amorphous InGaZnO4 with 6.9 OH per nm², reaction OH* + aniline → NHPh* + H2O (surface group's replacement), 1.16 nm² cell by r²SCAN+rVV10 (remark: one patch of a glass that a learned potential made; other bonds change too) -> length of the newly formed Ga–N bond in the product 1.87 angstrom